DFT results

| crystal | space group | system | method | remark | vacuum work function [eV] | expt. |
|---|---|---|---|---|---|---|
| rock-salt ScN | Fm-3m | (110) surface, 11.1 Å film | LDA | - | 3.49 | - |
| face-centered cubic rhodium metal | - | (001) facet, 3.8 Å thin film | PBEsol | - | 5.29 | Rh (fcc, Fm-3m): work function 4.8 eV (photoelectric) |
| Nb2AsP | Imm2 | (100) surface, 5.0 Å film | LDA | - | 4.79 | - |
| Sc2VN3 | P-3m1 | (10-10) surface, 5.2 Å film | PBE | - | 2.84 | - |
| GdSb (gadolinium antimonide) | Fm-3m, No. 225 | (001) facet, 12.2 Å thin film | LDA | - | 4.34 | - |
| RuAl<sub>2</sub> | I4/mmm, No. 139 | (110) facet, 17.8 Å thin film | PBEsol | - | 4.46 | - |
| pilsenite (Bi<sub>4</sub>Te<sub>3</sub>) | - | (11-20) facet, 6.7 Å thin film | HSEsol | doubtful: the step to a band edge, which was taken from another method's bands, may not hold here | 4.56 | - |
| Al<sub>2</sub>InGaTeSe<sub>3</sub> | - | Sn<sub>Al</sub> (next to 1 Ga and 3 Se) in a sheet, 1 out of 8 | PBEsol+D3(BJ) | doubtful | 4.43 | - |
| Tl2VCS | P-6m2 | (11-20) surface, 6.9 Å film | PBEsol | - | 3.51 | - |
| Zr<sub>3</sub>RuW<sub>2</sub>Si<sub>3</sub> | - | (010) slab, film thickness ca. 12 Å, Miller–Bravais indices {10-10} in the underlying hexagonal lattice | r2SCAN | - | 3.91 | - |
| FeTi<sub>2</sub>S<sub>2</sub>Se<sub>2</sub> | C2/m, No. 12 | (110) facet, 9.7 Å thin film | PBEsol | doubtful | 4.81 | - |
| hexagonal diamond tin | P6<sub>3</sub>/mmc, No. 194 | (0001) facet, d<sub>slab</sub> = 11.6 Å, hydrogen termination | PBE | - | 4.54 | - |
| Bi2Sb2S3Te3 | - | Cl substituting for S (next to 3 Sb) in a sheet, 1 in 6 | PBE+D4 | doubtful | 4.44 | - |
| Ti<sub>2</sub>ZrCN<sub>2</sub> | I4mm, No. 107 | (110) facet, 6.6 Å thin film | PBEsol | - | 3.01 | - |
| PdSi (palladium monosilicide) | Pmmn, No. 59 | (001) facet, 20.0 Å thin film | PBEsol | - | 4.17 | - |
| W (tungsten) | - | (001) slab, ≈14 Å thick, W → Ta substitution at the outermost W sites | PBEsol | - | 4.17 | - |
| covellite CuS | P63/mmc | (0001) surface, 22.0 Å film | BLYP | - | 3.47 | - |
| Mg<sub>3</sub>Zn<sub>2</sub>O<sub>5</sub> | C2/m, No. 12 | (100) facet, 17.3 Å thin film | PBE+U | - | 4.99 | - |
| Si<sub>3</sub>C<sub>2</sub>Ge | I-4m2, No. 119 | (100) facet, 9.8 Å thin film | PBEsol | - | 4.43 | - |
| Ba2PtAuAs2 | P-6m2 | (11-20) surface, 8.8 Å film | vdW-DF-cx | - | 3.17 | - |
| Ge<sub>5</sub>Si<sub>2</sub>C | P3m1, No. 156 | (11-20) facet, 5.6 Å thin film | LDA | - | 4.90 | - |
| FeSi-type ruthenium monosilicide | P2<sub>1</sub>3, No. 198 | (001) facet, 9.5 Å thin film | HSE06 | - | 4.82 | - |
| NiGe | - | (001) film, about 12 Å thick, with Al for the outermost Ge | LDA | - | 4.16 | - |
| RuCoSi<sub>2</sub> | P2<sub>1</sub>, No. 4 | (100) facet, 13.8 Å thin film | PBE | - | 4.44 | - |